Simulation summary

PBEsol+DMFT run on La2NiLiSn4 [Amm2], on the lattice of La2NiLiGe4 finished: maximum long-time d-shell magnetic moment in the paramagnetic phase = 0.028 μ_B, instantaneous d-shell moment (maximum over sites) = 0.907 μ_B, quasiparticle mass enhancement = 1.047
GGA-PBEsol run on In3Ga2BSb6 [P3m1], +2% biaxial strain in the (11-20) plane, other dimensions held finished: total energy per atom referenced to zero strain = 7.345 meV/atom, mean biaxial stress (tension positive) = 2.213 GPa
rev-vdW-DF2 run on GaAl4As4Sb [I-4m2] finished: calculated minimum direct band gap = 0.903 eV
r²SCAN run on NbCo4Ge3 [I4/mmm] (remark: doubtful: it relaxed to a cell whose proportions differ from the given one's by over 8%) finished: lowest zone-center optical phonon frequency (negative if imaginary) = 121.5 cm^-1
r²SCAN run on BaSr2CdTe4 [P2/m] finished: transverse sound velocity v_t of the polycrystalline aggregate = 1.491 km/s, Debye temperature from elastic constants = 149.3 K
HSE run on YbPt [Pm-3m], +2.4% biaxial strain in the (111) plane, other dimensions held finished: calculated E_g = 0.00 eV
r²SCAN run on BaSrZn2 [R3m] finished: volume per atom = 37.1 A^3/atom
HSE run on Ag2CoI4 [P-42m], spins up-up-down finished: calculated E_g = 2.73 eV